{"formula": "Ti2Zn3Ga", "sg": "Pmm2, No. 25", "xc": "r2SCAN+SOC", "density of states within about 0.2 eV of the Fermi level [states/eV per atom]": 0.539}
{"formula": "ZrTaMo2Ge2", "sg": "P4mm", "xc": "r²SCAN", "density of states within about 0.2 eV of the Fermi level [states/eV per atom]": 0.657}
{"formula": "CuScSn", "sg": "P6_3mc, No. 186", "case": "on the lattice of CuTiSn", "xc": "r2SCAN-L", "density of states within about 0.2 eV of the Fermi level [states/eV per atom]": 0.478}
{"formula": "Cd4SnS5", "sg": "I4/mmm, No. 139", "case": "at 1 GPa", "xc": "SCAN", "density of states within about 0.2 eV of the Fermi level [states/eV per atom]": 0.085}